DFT results

crystal; symmetry; case; functional; remark; result
RuCoSr2Si2; P-4m2; -; r2SCAN+rVV10; -; "exfoliation energy (E_exf) 47.1 meV Å⁻²; E_exf 130 meV/atom; N(EF) of the monolayer 0.60 per eV per atom; work function W of the 2D sheet 2.82 eV; layer thickness d (between outermost atomic centres) 5.07 Å"
AgAsSe3F6; C2/m; -; r2SCAN+rVV10; -; "exfoliation energy (E_exf) 25.2 meV Å⁻²; E_exf 55 meV/atom; ionization potential of the 2D sheet 7.28 eV; E_vac − E_CBM (monolayer) 5.45 eV"
ZrZnCl6; P-31c; -; r2SCAN+rVV10; -; "exfoliation energy (E_exf) 11.7 meV Å⁻²; E_exf 49 meV/atom; ionization potential of the 2D sheet 8.31 eV; E_vac − E_CBM (monolayer) 4.59 eV"
VSeS; P3m1; -; r2SCAN+rVV10; -; "exfoliation energy (E_exf) 23.4 meV Å⁻²; E_exf 75 meV/atom; N(EF) of the monolayer 0.24 per eV per atom; monolayer band overlap 0.33 eV; electrostatic potential step across the monolayer 0.36 eV"
ReRbO2F4; P-421m; -; r2SCAN+rVV10; -; "exfoliation energy (E_exf) 11.1 meV Å⁻²; E_exf 23 meV/atom; ionization potential of the 2D sheet 9.24 eV; E_vac − E_CBM (monolayer) 5.44 eV"
SmSI; R-3m; -; r2SCAN+rVV10; 4f levels left out; "exfoliation energy (E_exf) 12.1 meV Å⁻²; E_exf 36 meV/atom; ionization potential of the 2D sheet 6.63 eV; E_vac − E_CBM (monolayer) 3.70 eV"
TaCrSe4; P2/m; -; r2SCAN+rVV10; -; "exfoliation energy (E_exf) 19.6 meV Å⁻²; E_exf 70 meV/atom; exfoliation energy from a more stable stacking 21.0 meV Å⁻²; N(EF) of the monolayer 0.14 per eV per atom; monolayer band overlap 0.24 eV"
Sc2PuCl6; C2/m; -; r2SCAN+rVV10; -; "exfoliation energy (E_exf) 11.8 meV Å⁻²; E_exf 44 meV/atom; exfoliation energy from a more stable stacking 13.4 meV Å⁻²"
TaIrS4; Pmn21; -; r2SCAN+rVV10; -; "exfoliation energy (E_exf) 21.2 meV Å⁻²; E_exf 69 meV/atom; ionization potential of the 2D sheet 6.14 eV; E_vac − E_CBM (monolayer) 5.40 eV"
AlYC; Cmcm; -; r2SCAN+rVV10; -; "exfoliation energy (E_exf) 221.3 meV Å⁻²; E_exf 632 meV/atom; N(EF) of the monolayer 0.20 per eV per atom; monolayer band overlap 0.14 eV; work function W of the 2D sheet 4.57 eV"
RhAuF6; C2/m; -; r2SCAN+rVV10; -; "exfoliation energy (E_exf) 25.2 meV Å⁻²; E_exf 82 meV/atom; ionization potential of the 2D sheet 8.09 eV"
CuTl2LiS2; Ibam; -; r2SCAN+rVV10; -; "exfoliation energy (E_exf) 26.0 meV Å⁻²; E_exf 65 meV/atom; ionization potential of the 2D sheet 3.78 eV"
SnSb2Se5; P1; -; r2SCAN+rVV10; -; "exfoliation energy (E_exf) 13.9 meV Å⁻²; E_exf 85 meV/atom; electrostatic potential step across the monolayer 0.35 eV"
SbP2; C2/m; -; r2SCAN+rVV10; -; "exfoliation energy (E_exf) 22.3 meV Å⁻²; E_exf 101 meV/atom; N(EF) of the monolayer 0.08 per eV per atom; work function W of the 2D sheet 4.97 eV; layer thickness d (between outermost atomic centres) 2.66 Å"
SnGeTe2; Pnma; -; r2SCAN+rVV10; -; "exfoliation energy (E_exf) 19.9 meV Å⁻²; E_exf 134 meV/atom; exfoliation energy from a more stable stacking 27.9 meV Å⁻²"
YH2Br; R-3m; -; r2SCAN+rVV10; -; "exfoliation energy (E_exf) 14.9 meV Å⁻²; E_exf 23 meV/atom; ionization potential of the 2D sheet 5.41 eV; E_vac − E_CBM (monolayer) 3.35 eV"
BaSr3Ir2; C2/m; -; r2SCAN+rVV10; -; "exfoliation energy (E_exf) 48.3 meV Å⁻²; E_exf 224 meV/atom; N(EF) of the monolayer 0.57 per eV per atom; work function W of the 2D sheet 2.85 eV; single-layer total magnetization 0.76 μB per formula unit"
Rh2Ba8N; C2/m; -; r2SCAN+rVV10; -; "exfoliation energy (E_exf) 33.9 meV Å⁻²; E_exf 192 meV/atom; N(EF) of the monolayer 0.79 per eV per atom; work function W of the 2D sheet 2.57 eV; layer thickness d (between outermost atomic centres) 4.33 Å"
MnCoTe2; P-4m2; -; r2SCAN+rVV10; -; "exfoliation energy (E_exf) 21.6 meV Å⁻²; E_exf 87 meV/atom; N(EF) of the monolayer 0.37 per eV per atom; electrostatic potential step across the monolayer 0.11 eV; layer thickness d (between outermost atomic centres) 3.42 Å"
C8H16FeN4Na2O4S2; P21/c; -; r2SCAN+rVV10; -; "exfoliation energy (E_exf) 25.4 meV Å⁻²; E_exf 39 meV/atom; ionization potential of the 2D sheet 4.86 eV; E_vac − E_CBM (monolayer) 1.49 eV"
C12H10Li2N4O10; P21/m; -; r2SCAN+rVV10; -; "exfoliation energy (E_exf) 21.8 meV Å⁻²; E_exf 24 meV/atom; ionization potential of the 2D sheet 6.88 eV; E_vac − E_CBM (monolayer) 4.02 eV"
FrSbO3; R-3; -; r2SCAN+rVV10; -; "exfoliation energy (E_exf) 9.4 meV Å⁻²; E_exf 24 meV/atom; ionization potential of the 2D sheet 4.00 eV"
Na2N2H18B12; P-3m1; -; r2SCAN+rVV10; -; "exfoliation energy (E_exf) 20.8 meV Å⁻²; E_exf 27 meV/atom; ionization potential of the 2D sheet 5.79 eV; E_vac − E_CBM (monolayer) 0.54 eV"
Fe4TeSe3; Amm2; -; r2SCAN+rVV10; -; "exfoliation energy (E_exf) 19.7 meV Å⁻²; E_exf 76 meV/atom; electrostatic potential step across the monolayer 0.24 eV; layer thickness d (between outermost atomic centres) 3.14 Å"
NbS2; R3m; layer: kind 3 of 3; r2SCAN+rVV10; -; "exfoliation energy (E_exf) 23.9 meV Å⁻²; E_exf 78 meV/atom; exfoliation energy from a more stable stacking 24.6 meV Å⁻²; N(EF) of the monolayer 0.64 per eV per atom; work function W of the 2D sheet 5.45 eV"
IrVTe4; Pmn21; -; r2SCAN+rVV10; -; "exfoliation energy (E_exf) 25.8 meV Å⁻²; E_exf 103 meV/atom; N(EF) of the monolayer 0.32 per eV per atom; work function W of the 2D sheet 4.92 eV; layer thickness d (between outermost atomic centres) 3.71 Å"
Cd3CuBr8; C2/m; -; r2SCAN+rVV10; -; "exfoliation energy (E_exf) 12.9 meV Å⁻²; E_exf 57 meV/atom; ionization potential of the 2D sheet 7.11 eV; E_vac − E_CBM (monolayer) 6.21 eV"
Bi2SeSI2; Pm; -; r2SCAN+rVV10; -; "exfoliation energy (E_exf) 12.1 meV Å⁻²; E_exf 63 meV/atom; exfoliation energy from a more stable stacking 12.7 meV Å⁻²"
SnO; Pbcm; -; r2SCAN+rVV10; -; "exfoliation energy (E_exf) 24.9 meV Å⁻²; E_exf 75 meV/atom; ionization potential of the 2D sheet 5.32 eV; E_vac − E_CBM (monolayer) 2.90 eV"
AlO(OH); Cmc21; -; r2SCAN+rVV10; -; "exfoliation energy (E_exf) 59.1 meV Å⁻²; E_exf 78 meV/atom; ionization potential of the 2D sheet 5.94 eV; E_vac − E_CBM (monolayer) 0.93 eV; layer thickness d (between outermost atomic centres) 5.28 Å"
PuPbBr6; C2/m; -; r2SCAN+rVV10; -; "exfoliation energy (E_exf) 12.1 meV Å⁻²; E_exf 74 meV/atom; ionization potential of the 2D sheet 6.96 eV"
C3H3KO3; P21/c; -; r2SCAN+rVV10; -; "exfoliation energy (E_exf) 13.9 meV Å⁻²; E_exf 16 meV/atom; ionization potential of the 2D sheet 5.55 eV; E_vac − E_CBM (monolayer) 2.56 eV"